Simulation summary

We ran DFT-PBEsol on Li2Co2Ga3 (space group I4/mmm) and found that its magnetic moment per atom is 0.00 Bohr magnetons per atom.